Simulation summary

* α-cristobalite SiO2(101) with a single-silanol density of 4.9 nm⁻², band of the symmetric C-H stretch of CH3 bonded to Hf (one mode per cell) at the reacting site after the step O-H* + HfCp2Me2 → O-Hf(C5H5)2Me* + CH4, cell covering 1.6 square nanometres: DFT-PBEsol (remark: not checked against measurements; the product may have lower forms; rough, from few k-points) IR intensity per cell summed over both in-plane directions 34 km/mol
* otherwise H-covered Si(110), band of the bend of GeH bonded to Ge and two Si (2 modes per cell) at the reacting site after the step SiH3CH3(g) → SiH2CH3* + H* (at two bonded surface atoms (bare Ge and bare Ge)), 1.3 nm² cell: rev-vdW-DF2 (remark: not checked against measurements; the product may have lower forms) infrared intensity per cell for polarization perpendicular to the surface 1.1 km/mol
* hydroxylated α-Al2O3(0001) surface with 15.3 bridging OH groups per nm², band of the antisymmetric Hf-O stretch of OH bonded to Hf (the lower in wavenumber of 2 such; one mode per cell) at the reacting site before the step O-H* + O-Hf(OH)3* → (O)2Hf(OH)2* + H2O (earlier: HfCl4 binds at O-H and loses Cl as HCl, then H2O replaces the grafted group's Cl with OH, releasing HCl (three times)), cell covering 1.4 square nanometres: DFT-PBEsol (remark: not checked against measurements; less sure, as it couples to atoms that were held; rough, from few k-points) IR intensity per cell summed over both in-plane directions 220 km/mol
* OH-terminated amorphous InGaZnO4 (6.9 OH nm⁻²), band of the C-C stretch of CH3 bonded to C (mixed with the rock of CH3 bonded to C; skeletal bend at C bonded to three C and N; the highest in wavenumber of 4 such; 2 modes per cell) at the reacting site before the step O-SiH2(NHtBu)* + H2O → O-SiH2(OH)* + tBuNH2 (earlier: SiH2(NHtBu)2 binds at O-H and loses NHtBu as tBuNH2), cell covering 1.2 square nanometres: r2SCAN+rVV10 (remark: not checked against measurements; one small patch, and a learned potential made the glass) infrared intensity per cell for polarization perpendicular to the surface 22 km/mol